Computed values

| compound | symmetry | system | functional | remark | result |
|---|---|---|---|---|---|
| CH3CH2I(ads) → CH2CH2I(ads) + H(ads) on Ir(111) at a CO precoverage of 7.8 nm⁻² | - | surface cell area 1.03 nm² | harmonic transition-state theory on RPBE//rev-vdW-DF2 | the layer rearranges into a higher form than its reference, and a lower one may exist; the barrier may be too high, as the path starts above the reactants' lowest state; the reactant is unbound in this method, so this means little | log10 k_f(200 °C) in s⁻¹ -12.7; log10 k_f(300 °C) in s⁻¹ -8.4; log10 k_f(400 °C) in s⁻¹ -5.4 |
| wurtzite aluminium nitride | P63mc | Zn_Al–Si_Al complex, minimum-energy configuration at every charge state | HSE06 | not checked against measurements | change in defect formation energy at -1.5% volumetric strain under hydrostatic deformation, charge state +1, Fermi level at the VBM 10 meV; change in defect formation energy at +1.5% volumetric strain under hydrostatic deformation, charge state +1, Fermi level at the VBM -12 meV; formation enthalpy change of the defect in charge state +1 with -2% equibiaxial strain in the (001) plane, Fermi energy at the valence-band edge -61 meV; formation enthalpy change of the defect in charge state +1 with +2% equibiaxial strain in the (001) plane, Fermi energy at the valence-band edge 76 meV; formation enthalpy change of the defect in charge state +1 with uniaxial loading along [100] to -1% strain, preferred orientation, Fermi energy at the valence-band edge -20 meV; formation enthalpy change of the defect in charge state +1 with uniaxial loading along [100] to +1% strain, preferred orientation, Fermi energy at the valence-band edge 9 meV |
| oxygen-vacancy–chlorine complex near the interface of Al2O3-capped Al0.25Ga0.75N(0001) | - | 0.8 Å into amorphous Al2O3 from interface 1 (Ga face, (0001), of Al0.25Ga0.75N) | r2SCAN | one site in one model; shallow levels aren't counted | lowest-energy charge state over the entire Al0.25Ga0.75N bandgap 1 e |
| polar orthorhombic (Pca21) HfO2 with Eu on 6.25% of the cation sites and compensating vacancies on 1.56% of the O sites | - | stress-free, one quasi-random Hf30Eu2O63 cell, uniform polarization reversal with the polar and spacer layers swapping roles | r2SCAN | not checked against measurements | end-point energy difference of the switching path (final minus initial) at fixed dopant arrangement 18.9 meV per formula unit; P_sp (half the switching charge along c) 46.5 μC cm⁻² |
| polar orthorhombic (Pca21) Hf0.5Zr0.5O2 with Sr on 6.25% of the cation sites and W on 6.25% of the cation sites | - | stress-free, one quasi-random Hf14Zr14Sr2W2O64 cell | HSE06 | not checked against measurements | ⟨ε_∞⟩ 4.58 |
| hydroxyl-terminated α-Al2O3(0001), 15.3 bridging OH per nm² | - | reaction O-H* + VOCl3 → O-VOCl2* + HCl (first ligand exchange), 1.37 nm² surface cell | r2SCAN+rVV10 | this method missed its lab check on barriers; a higher saddle may lie on the way; the path ends above the lowest product, and the step's own rise may be far lower; the saddle covers only a later part of the step | overall kinetic barrier for reaction and desorption (largest cumulative climb between any state and a later one) 0.62 eV |
| bixbyite In2O3 | Ia-3 | Zn on In's site next to Zr on In's site, in its lowest form at each charge | HSE06 | not checked against measurements | relaxation volume of the defect with charge +1, electron chemical potential at the VBM -3.1 Å³; relaxation volume in charge state +1 with the Fermi level at the conduction band minimum 2.9 Å³ |
| 2H-MoSe2 (P63/mmc) substitutionally doped with titanium to 6.7×10²⁰ cm⁻³ (4.17% of the molybdenum sites) | - | non-SOC calculation, bulk layered phase, ordered array of charge-neutral dopants, undoped lattice constants from r2SCAN+rVV10 | r2SCAN on r2SCAN+rVV10 geometries | not checked against measurements | doping-induced shift of the lowest VBM-derived level -0.531 eV; share of the valence-band-edge spectral weight in the lowest split level 11 %; dopant-induced energy shift of the second-lowest-lying state split from the valence-band edge 0.126 eV; spectral weight of the second-lowest VBM-derived level 87 % |
| hydroxylated α-cristobalite SiO2(101) with 4.9 single silanols per nm² | - | reaction O-AlMe(OiPr)* + OH → O-Al(OH)(OiPr)* + Me (ligand's substitution by a radical; following O-H* + AlMe2(OiPr) → O-AlMe(OiPr)* + CH4; the grafted Al is bonded to one O and one OH of the surface), 1.63 nm² surface cell | r2SCAN+rVV10 | the saddle may be that of another motion | change in the transition-state energy on including ZPE, versus separated reactants 0.08 eV |
| fluorine-terminated m-HfO2(-111) with a F surface density of 18.3 nm⁻² | - | etch step HCl(g) → Cl (on 1 Hf) + H (on 1 O), with the surface's Hf-F and Hf-F formed, and O-Hf and Hf-F parted (HCl splitting its H-Cl bond, starting over Hf and O), 1.31 nm² surface cell | RPBE//r2SCAN+rVV10 | not checked against measurements; the surface is metastable, as it has a lower form | initial-state adsorption energy E_ads (negative values indicate binding) 0.25 eV; ΔE_rxn (separated reactants → product) 1.49 eV |
| amorphous ternary oxide containing gallium and zinc in a mole ratio of 2 to 1 | - | O atom (neighbours Ga at 1.85 Å (which has 5 O), Zn at 1.89 Å (4 O), Ga at 1.97 Å (4 O); 2.52 Å from the defect) at an O vacancy holding one H (charge +1; as H on metal; the missing O was bonded to 2 Ga and 1 Zn; nearest metals Ga at 1.6 Å, Zn at 1.9 Å, Ga at 2.1 Å, Zn at 3.4 Å and Zn at 3.7 Å) | r2SCAN ΔSCF | not checked against measurements; a learned potential made the glass; without the cell's charged background, about 0.2 eV higher per unit of positive charge | O 1s binding energy relative to the average for oxygen in the defect-free film -0.85 eV |
| otherwise H-covered Ge(001) with a (2×1) reconstruction | - | reaction Br* + H* → HBr(g) (recombinative desorption) at facing atoms of two dimer rows (Ge-Br and Sn-H), 2.56 nm² surface cell | RPBE//r2SCAN+rVV10 | not checked against measurements; a state with two lone dangling bonds may have a lower, spin-polarized form | reaction energy including product desorption 1.73 eV |